Calculated properties

Task: estimate the GGA-PBEsol result for YFe2Ge2 in I4/mmm (+2.25% biaxial strain in the (001) plane, other dimensions held).
Answer: density of states within about 0.2 eV of the Fermi level 0.987 states/eV per atom, largest spin moment on one atom 0.365 μB, orbital moment of the most magnetic element 0.011 μB, energy relative to the unstrained cell 13.79 meV/atom and mean in-plane stress, positive in tension 6.021 GPa

Task: estimate the r²SCAN result for rocksalt scandium monophosphide in Fm$\bar{3}$m.
Answer: density of states within about 0.2 eV of the Fermi level 0.103 states/eV per atom and energy relative to the NiAs type structure -114.2 meV/atom

Q: What does r²SCAN give for tetragonal Al$_2$CuNi in P4/mmm?
A: The density of states within about 0.2 eV of the Fermi level is 0.209 states/eV per atom and the mean Fermi velocity is 9.396 10⁵ m/s.

Task: estimate the r²SCAN result for tetragonal Ge$_2$LaPt$_2$ in P4/nmm.
Answer: density of states within about 0.2 eV of the Fermi level 0.502 states/eV per atom

Q: What does optB86b-vdW give for cubic CsTlCl$_3$ (cesium thallium trichloride) in Pm$\bar{3}$m?
A: The density of states within about 0.2 eV of the Fermi level is 0.205 states/eV per atom.

Q: What does BEEF-vdW give for Ti3Mo2C2N3 in R3m (at 5 GPa)?
A: The density of states within about 0.2 eV of the Fermi level is 0.509 states/eV per atom.

Task: estimate the r²SCAN+rVV10 result for cubic RhGe (rhodium monogermanide) in F$\bar{4}$3m.
Answer: density of states within about 0.2 eV of the Fermi level 0.371 states/eV per atom and mean Fermi velocity 8.831 10⁵ m/s

Task: estimate the GGA-PBEsol result for Hf6NiGa2 in P-62m.
Answer: density of states within about 0.2 eV of the Fermi level 1.027 states/eV per atom

Task: estimate the SG4 result for Ti3TaC2N2 in R-3m (+2.25% biaxial strain in the (10-10) plane).
Answer: density of states within about 0.2 eV of the Fermi level 0.361 states/eV per atom

Task: estimate the HISS result for trigonal Co$_2$Mo$_3$NiSi$_3$ in P3m1 (+2% strain along the [1$\bar{1}$00] axis, no transverse cell relaxation).
Answer: density of states within about 0.2 eV of the Fermi level 0.450 states/eV per atom, energy relative to the unstrained cell 5.283 meV/atom and uniaxial stress, positive in tension 5.790 GPa

Q: What does BEEF-vdW give for tetragonal CuMg$_4$O$_5$ in I4/m?
A: The density of states within about 0.2 eV of the Fermi level is 0.372 states/eV per atom, the spin polarisation near the Fermi level is -60.04 % and the largest spin moment on one atom is 0.428 μB.

Task: estimate the r²SCAN result for hexagonal LuN$_2$Ta in P6$_3$/mmc.
Answer: density of states within about 0.2 eV of the Fermi level 0.012 states/eV per atom, shear modulus (Hill average) 192.0 GPa, Young's modulus (Hill average) 466.7 GPa, elastic constant C11 521.7 GPa, elastic constant C12 151.3 GPa and elastic constant C13 141.1 GPa

Q: What does r²SCAN give for hexagonal GePtU in P$\bar{6}$2m?
A: The density of states within about 0.2 eV of the Fermi level is 0.883 states/eV per atom, the spin polarisation near the Fermi level is 64.82 % and the largest spin moment on one atom is 2.448 μB.

Task: estimate the vdW-DF-cx result for orthorhombic AuNi$_2$Sn in Amm2.
Answer: density of states within about 0.2 eV of the Fermi level 0.700 states/eV per atom

Q: What does GGA-PBEsol give for tetragonal Al$_2$Co$_4$MoTa in P4/mmm?
A: The density of states within about 0.2 eV of the Fermi level is 0.772 states/eV per atom, the spin polarisation near the Fermi level is -20.08 % and the largest spin moment on one atom is 1.005 μB.

Task: estimate the HSE result for trigonal Al$_4$Pb in P$\bar{3}$m1.
Answer: density of states within about 0.2 eV of the Fermi level 0.354 states/eV per atom

Task: estimate the LDA result for tetragonal In$_2$Nb$_3$Zn in P4/mmm (remark: doubtful).
Answer: density of states within about 0.2 eV of the Fermi level 0.376 states/eV per atom

Q: What does rVV10+SOC give for tetragonal Al$_4$Ca$_2$LiZn$_3$ in P$\bar{4}$m2 (remark: doubtful)?
A: The density of states within about 0.2 eV of the Fermi level is 0.402 states/eV per atom.

Q: What does r²SCAN+SOC give for monoclinic Se$_3$Ta$_2$ in P2$_1$/m (biaxial ε$_∥$ = +0.75%, (100) plane)?
A: The density of states within about 0.2 eV of the Fermi level is 0.386 states/eV per atom.

Task: estimate the GGA-PBEsol result for tetragonal CoIrMo$_4$Si$_2$ in P$\bar{4}$m2.
Answer: density of states within about 0.2 eV of the Fermi level 0.700 states/eV per atom, spin polarisation near the Fermi level 40.28 %, shear modulus (Hill average) 62.70 GPa, Young's modulus (Hill average) 174.2 GPa, elastic constant C11 351.4 GPa and elastic constant C12 213.4 GPa

Task: estimate the r²SCAN result for orthorhombic Ru$_2$O$_3$ (diruthenium trioxide) in Cmcm.
Answer: density of states within about 0.2 eV of the Fermi level 0.576 states/eV per atom

Task: estimate the HSE result for rhombohedral Al$_3$As$_2$B$_2$N$_3$ in R3m.
Answer: density of states within about 0.2 eV of the Fermi level 0.102 states/eV per atom

Q: What does r²SCAN give for NbPt2Se4STe in Cm?
A: The density of states within about 0.2 eV of the Fermi level is 0.266 states/eV per atom.

Q: What does HSE give for tetragonal IrPdSi in P4/nmm?
A: The density of states within about 0.2 eV of the Fermi level is 0.486 states/eV per atom.